First-principles data

BaMgZn2Ga2 [P-3m1] by DFT-r2SCAN -> unit cell dimension a 4.401 Å, c 7.908 Å, mass density 5.405 g/cm³, average distance from each atom to its closest neighbor 2.763 Å, minimum nearest-neighbour distance 2.546 Å
Pt5GeP [P4/mmm] by DFT-r2SCAN -> unit cell dimension a 3.897 Å, c 7.057 Å, mass density 16.72 g/cm³, average distance from each atom to its closest neighbor 2.519 Å, average nearest-neighbor distance around Ge (CN = 12) 2.821 Å